DFT results

Q: What does HSE06@PBE give for a two-dimensional crystal of InSe (indium monoselenide) (uniaxially strained in-plane by -1.6%, normal to a shortest lattice vector)?
A: The ionisation energy is 6.39 eV.